{"compound": "Ru3FeP4", "space_group": "#5", "method": "hybrid DFT (HSE06)", "density of states within about 0.4 eV of the Fermi energy [states/eV per atom]": 0.157, "maximum phonon frequency at Γ (simulation cell) [cm-1]": 460.3}
{"compound": "rock-salt ScN", "space_group": "Fm-3m", "system": "neutral N interstitial, 32-atom cell", "method": "DFT (r2SCAN)", "remark": "doubtful: a missing or small moment may come from starting with too little spin, or none", "density of states within about 0.4 eV of the Fermi energy [states/eV per atom]": 0.153}